DFT results

## Pb3Yb2SnTe6 (P3m1)
r2SCAN+rVV10 results
total magnetic moment per atom: 0.00 μB/atom

## Nb$_{4}$S$_{6}$Te$_{2}$Ti (P6$_{3}$/mmc)
r²SCAN results
total magnetic moment per atom: 0.00 μB/atom

## Ni$_{3}$O$_{4}$Zn (P4/mmm)
r2SCAN+U results
total magnetic moment per atom: 0.00 μB/atom

## Au$_{2}$Cu$_{2}$O$_{4}$Ti (P2$_{1}$/m)
r2SCAN+U results
total magnetic moment per atom: 0.03 μB/atom

## Cr$_{2}$LuMo$_{5}$O$_{12}$ (R3)
r2SCAN+U results
remark: the magnetic order is undecided
total magnetic moment per atom: 0.15 μB/atom

## Ba$_{2}$CrKO$_{12}$Ru$_{2}$SrTi (Cmme)
r2SCAN+U results
total magnetic moment per atom: 0.15 μB/atom

## Fe$_{3}$Ge$_{2}$Mg$_{3}$Sn (Pmmn)
r²SCAN results
remark: the magnetic order is undecided
total magnetic moment per atom: 0.85 μB/atom

## BaHfNi$_{2}$O$_{6}$ (P1)
r2SCAN+U results
remark: the magnetic order is undecided
total magnetic moment per atom: 0.05 μB/atom

## CuMgSn (F-43m)
r²SCAN results
total magnetic moment per atom: 0.00 μB/atom

## GeMo$_{2}$N$_{4}$ (Pmn2$_{1}$)
r²SCAN results
total magnetic moment per atom: 0.00 μB/atom

## C$_{6}$Mg$_{5}$N$_{12}$Rh (C2/m)
r²SCAN results
total magnetic moment per atom: 0.00 μB/atom

## Sr2MgIrO6 (I4/m)
HSE06 results
total magnetic moment per atom: 0.00 μB/atom